DFT results

| compound | symmetry | system | theory | remark | result |
|---|---|---|---|---|---|
| ZrTiTe4 | P2/m | - | HSE06+D3(BJ) | - | density of states within about 0.4 eV of the Fermi level 0.271 states/eV per atom |
| Hf3Cu4Si2 | P-62m | point defect Ni_Cu (12-fold site), 1 in 12 | HSE06 | - | density of states within about 0.4 eV of the Fermi level 0.266 states/eV per atom |
| TiNbMo6 | P4/mmm | point defect W_Mo (site 2 of 3), 1 in 24 | PBEsol | - | density of states within about 0.4 eV of the Fermi level 0.636 states/eV per atom |
| Pd3AgCu2 | P4/mmm | neutral point defect Cu_Pd (8-fold site), 24-atom cell | OFR2 | - | density of states within about 0.4 eV of the Fermi level 0.792 states/eV per atom |
| Hf3Si | Pm-3n | point defect Ge_Si, 25% Ge | r²SCAN | - | density of states within about 0.4 eV of the Fermi level 0.986 states/eV per atom |
| La13Zn2 | P-1 | neutral Zn vacancy, 30-atom cell | r²SCAN+D4 | - | density of states within about 0.4 eV of the Fermi level 1.355 states/eV per atom |
| Nb2AuC | R-3m | - | HSE06 | - | density of states within about 0.4 eV of the Fermi level 0.426 states/eV per atom |
| CaLa6Te8 | I4/mmm | neutral point defect Ca_i, 30-atom cell | r²SCAN | - | density of states within about 0.4 eV of the Fermi level 0.526 states/eV per atom |
| Hf2NbAl | Cmcm | neutral point defect Hf_i, 32-atom cell | PBEsol | - | density of states within about 0.4 eV of the Fermi level 0.894 states/eV per atom |
| Hf8In3GaC4 | Imm2 | - | r²SCAN | - | density of states within about 0.4 eV of the Fermi level 0.261 states/eV per atom; energy of mixing from Hf2GaC and Hf2InC in the P63/mmc structure 6.751 meV/atom |
| ScCu8Sn3 | P3m1 | neutral point defect Vac_Cu (site 3 of 4), 36-atom cell | PBEsol | - | density of states within about 0.4 eV of the Fermi level 0.379 states/eV per atom |
| PdGeTe | P2_13 | - | HSE06 | - | density of states within about 0.4 eV of the Fermi level 0.243 states/eV per atom |
| La6PtSe3S2 | P-1 | neutral point defect Vac_Se (site 2 of 2), 36-atom cell | HSE06 | - | density of states within about 0.4 eV of the Fermi level 0.493 states/eV per atom |
| HfZr3Co4 | Pmmm | neutral point defect Co_Zr (site 1 of 2), 32-atom cell | r²SCAN | - | density of states within about 0.4 eV of the Fermi level 0.506 states/eV per atom; spin polarisation near the Fermi level 55.32 %; net spin moment of the cell 17.62 μB; largest spin moment on one atom 2.139 μB |
| C15 ScCo2 | - | neutral point defect Vac_Sc, 24-atom cell | HSE06 | doubtful: the cells may be in different spin or electronic states, so their differences needn't come from the stated change | density of states within about 0.4 eV of the Fermi level 0.333 states/eV per atom; spin polarisation near the Fermi level -7.17 %; net spin moment of the cell 21.38 μB; largest spin moment on one atom 2.049 μB |
| B2 PdCu | Pm-3m | point defect Re_Cu, 1 in 16 | LDA | - | density of states within about 0.4 eV of the Fermi level 0.540 states/eV per atom |
| Rh3CuAl4 | Pmmm | neutral point defect Vac_Cu, 32-atom cell | LDA | - | density of states within about 0.4 eV of the Fermi level 0.369 states/eV per atom |
| Ba2Au3Zn4Ge | P-4m2 | neutral point defect Au_i, 30-atom cell | r²SCAN+SOC | - | density of states within about 0.4 eV of the Fermi level 0.397 states/eV per atom |
| TiCu3S4 | I-42m | neutral point defect S_Ti, 32-atom cell | PBEsol | - | density of states within about 0.4 eV of the Fermi level 0.625 states/eV per atom |
| Sc3Si5 | P31m | - | PBEsol | - | density of states within about 0.4 eV of the Fermi level 0.349 states/eV per atom |
| Ca2Sc2AlZn7 | Cmm2 | close pair | HSE06 | doubtful: the average over energy may be far from the value at the Fermi level itself, and can even change the other way | density of states within about 0.4 eV of the Fermi level 0.392 states/eV per atom |
| CsCl-type RhIn | Pm-3m | Pb substituting for Rh, 1 in 16 | r²SCAN | - | density of states within about 0.4 eV of the Fermi level 0.494 states/eV per atom |
| Zr2Zn3Ga3 | Pmmm | neutral point defect Vac_Zn (site 1 of 3), 32-atom cell | r²SCAN+SOC | - | density of states within about 0.4 eV of the Fermi level 0.301 states/eV per atom |
| Mo5Si3 | C2/c | point defect Au_Mo (6-fold site), 1 in 20 | HSE06 | - | density of states within about 0.4 eV of the Fermi level 0.470 states/eV per atom |